Simulation summary

compound; theory; remark; activation energy from the adsorbed reactant [eV]
direct dissociation of CH* to adsorbed C and adsorbed H over Mo(111); r²SCAN+rVV10//rev-vdW-DF2; the same calculation in rev-vdW-DF2 missed its lab check; 0.78
reaction cyclo[C(CC)CCCHCHCH]* → cyclo[C(C)CCCHCHCH]* + C* on Ru(10-15); r²SCAN+rVV10//rev-vdW-DF2; the same calculation in rev-vdW-DF2 missed its lab check; 1.51